Calculated properties

near-interface Si dangling bond (O3 backbonds) + CH3, SiO2 on polar 4H-SiC, 4.6 Å into the a-SiO2 from interface 1, (0001) Si face of 4H-SiC in contact with SiO2 by HSE06 (remark: one site in one model; the site was built around H, so may be tight; a lower structure may be missing; not checked against measurements) -> passivation reaction energy (negative if exothermic) exchanging atoms with graphite and H2 molecules (Fermi level at mid-gap of 4H-SiC) -2.30 eV, passivation reaction energy (negative if exothermic) from CH4, releasing 1/2 H2 (Fermi level at mid-gap of 4H-SiC) -0.93 eV
SiO2/Si0.75Ge0.25(001) strained to Si, Si dangling bond (backed by two Si and one Ge, a centre of the Pb family) with added CH3 near the interface, 0.9 Å from interface 1 on the Si0.75Ge0.25 side by r²SCAN (remark: one site in one model; the site was built around H, so may be tight; a lower structure may be missing; its depth differs with its charge; not checked against measurements) -> passivation reaction energy (negative if exothermic) exchanging atoms with graphite and H2 molecules (Fermi level at mid-gap of Si0.75Ge0.25) -1.83 eV, passivation reaction energy (negative if exothermic) from CH4, releasing 1/2 H2 (Fermi level at mid-gap of Si0.75Ge0.25) -0.59 eV